Simulation summary

Compound; Space group; System; Method; Remark; Result
O-atom loss on electron ionization of gaseous IrOF (products: IrF⁺ + O + 2 e⁻); -; -; B2GP-PLYP-D3(BJ)//ωB97X-D3(BJ); "not checked against measurements; includes a large, rough spin-orbit shift"; thermochemical threshold energy at 0 K 15.59 eV
Pt(111) (clean surface); -; reaction MoO2Br2 → MoO2Br* + Br*, simulation cell cross-section 1.07 nm²; optB88-vdW//r2SCAN+rVV10; "not checked against measurements; its electronic state is in doubt"; reaction energy (from the separated reactants to the adsorbed products) -1.84 eV
bare Si(100), with buckled dimers (p(2×2)); -; recoil ejection of Si from the surface, kick along the outward normal to the Si atom, which has 3 Si-Si bonds to the surface and is outermost, 1.18 nm² cell at 0 K; r2SCAN molecular dynamics; "this method missed its lab check on differences between elements' cohesive energies; from the kinematics of one elastic head-on hit from behind, so not a sputtering threshold"; "minimum He ion energy to give the threshold recoil 18.4 eV; minimum Ne ion energy to give the threshold recoil 8.25 eV; minimum Ar ion energy to give the threshold recoil 8.28 eV; minimum Kr ion energy to give the threshold recoil 10.7 eV; minimum Xe ion energy to give the threshold recoil 13.8 eV; minimum electron energy to give the threshold recoil 94.1 keV"
cluster of 4 Ir atoms on Ag(111); -; no chemical reaction with the support; DFT (PBEsol); the same calculation in r2SCAN+rVV10 missed its lab check; energy of the heaped or upright form less the flat-lying form 1.34 eV
the gas-phase reaction Sn(SiMe3)Cl3 → SnCl3 + SiMe3; -; -; a collision-limit estimate on PBE0-D3(BJ); not checked against measurements; "log10 of an upper bound on the high-pressure rate constant in s⁻¹ (200 °C) -13.4; log10 of an upper bound on the high-pressure rate constant in s⁻¹ (300 °C) -7.7; log10 of an upper bound on the high-pressure rate constant in s⁻¹ (400 °C) -3.7"
amorphous In-Ga-Zn oxide (In:Ga:Zn = 1:1:2); -; "Ga atom (bonded to 4 O; 3.64 Å from the defect) at interstitial H (charge +1; as a hydroxyl; nearest metals In at 2.5 Å, Zn at 2.5 Å, In at 2.7 Å, In at 2.7 Å and Zn at 2.7 Å)"; DFT (r2SCAN); "such values missed their lab check; a learned potential made the glass"; "quadrupole coupling C_Q of ⁷¹Ga 17.8 MHz; field-gradient asymmetry η 0.62"
α-Si3N4; P31c, No. 159; As_Si, Wyckoff position 6c, coordinated by 4 N at an average distance of 1.74 Å; hybrid DFT (HSE06); "a further charge may be stable; this method missed its lab check"; "highest stable charge 1 e; lowest stable charge -3 e"
ferroelectric orthorhombic HfO2; -; Ru_i; DD-RSH-CAM; "a lower state may be missing; less sure for a partly filled d or f shell; a charge may not be stable; this method missed its lab check"; "transition level above valence band (+2/+1) 4.41 eV; transition level below conduction band (+2/+1) 2.69 eV; transition level above valence band (+1/0) 4.52 eV; transition level below conduction band (+1/0) 2.58 eV"
symmetric Σ17(334)[1-10] tilt boundary in face-centered cubic iridium; -; -; PBEsol + spin-orbit coupling + Landauer transport; the same calculation in r2SCAN missed its lab check; "specific resistance 0.479 fΩ m²; mean electron reflection probability 46.8 %; Landauer conductance per area 0.9770 ×10¹⁵ S/m²"
H-covered 4H-SiC(000-1) with bilayer steps; -; reaction AlCH3(g) + H* → AlH(CH3)* (insertion in a surface bond) at a surface Si atom at a step's edge, 2.62 nm² cell; r2SCAN+rVV10; -; "Bader charge of the reacting Si atom at the transition state 2.06 e; Bader charge of the reacting H atom at the transition state -0.71 e; Bader charge of the reacting Al atom at the transition state 1.51 e"
freestanding (10-10)-oriented film of wurtzite ZnO (P63mc, 6 cation layers thick); -; 2×1 cell, with 1 × (O replaced by 2 Cl) on each face per 34 Å² cell; r2SCAN+rVV10; not checked against measurements; "mean bond length of Cl bound to 2 cations (at the surface) 2.34 Å; mean Bader charge of Cl bound to 2 cations (at the surface) -0.59 e; mean bond length of Cl bound to 3 cations (at the surface) 2.38 Å; mean Bader charge of Cl bound to 3 cations (at the surface) -0.61 e; mean bond length of O bound to 3 cations (at the surface) 1.87 Å; mean Bader charge of O bound to 3 cations (at the surface) -1.23 e"
gas-phase DEA channel InCl3(OH2) + e⁻ → InCl3⁻ + H2O; -; -; PBE0-D3(BJ)//ωB97X-D3(BJ); not checked against measurements; thermochemical threshold energy at 0 K -1.68 eV
low-density a-InGaZnO4 model with ρ = 5.53 g·cm⁻³; -; O atom (bonded to 2 In and 2 Zn at 1.99 to 2.13 Å), non-defective cell, melt-quench realization 1; DFT (r2SCAN); "such values missed their lab check; a learned potential made the glass"; "quadrupole coupling C_Q of ¹⁷O 2.42 MHz; field-gradient asymmetry η 0.34"
monoclinic Hf0.5Zr0.5O2, space group P21/c, doped with gallium (12.5% of cation sites) and containing 3.12% compensating oxygen vacancies; -; fully relaxed, single Hf14Zr14Ga4O62 SQS; hybrid DFT (HSE06); not checked against measurements; calculated band gap (counting any defect levels) 5.39 eV
clean α-Al2O3(0001); -; O atom (bonded to C, and to Al of the surface) of intact adsorbed acetic acid, surface coverage 0.73 nm⁻²; r2SCAN ΔSCF on r2SCAN+rVV10 geometries; "not checked against measurements; at best metastable, as a reacted form is lower"; initial-state part of the O 1s shift (relative to O bonded to C in gaseous AcOH) 2.32 eV
monoclinic HfO2, space group P21/c, doped with indium (6.25% of cation sites) and containing 1.56% compensating oxygen vacancies; -; film constrained in plane to the (001) net of the polar phase, biaxially strained by -2%, own lowest-energy orientation, alloy modeled by one Hf30In2O63 SQS; DFT (r2SCAN); not checked against measurements; "mean static permittivity (at fixed strain) 16.6; static permittivity normal to the film (at fixed strain, with its long axis along the film's normal and its twofold axis in the film's plane) 14.5; mean optical permittivity 4.54; lowest principal static permittivity (at fixed strain) 14.0; middle principal static permittivity (at fixed strain) 17.6; highest principal static permittivity (at fixed strain) 18.2"